DFT results

Task: estimate the r²SCAN+D3(BJ) result for CuPt-ordered Ga2PAs (space group R3m) (remark: doubtful: it includes the strain energy of another functional's geometry).
Answer: E − E(P-4m2 ordering) 1.507 meV/atom

Task: estimate the PBE+D3(BJ) result for tetragonal GaBP2 (space group P-4m2, #115) (ordered Pmm2 structure with 67% unlike-atom pairs) (remark: doubtful: it includes the strain energy of another functional's geometry).
Answer: E − E(P-4m2 ordering) 9.096 meV/atom

Q: What does GFN1-xTB (tight binding) give for CuPt-ordered AlGaAs2 (space group R3m)?
A: The E − E(P-4m2 ordering) is 4.969 meV/atom.

Task: estimate the HSE06 result for Mg2SSe (space group Ima2) (remark: doubtful: it includes the strain energy of another functional's geometry).
Answer: E − E(P-4m2 ordering) 1.164 meV/atom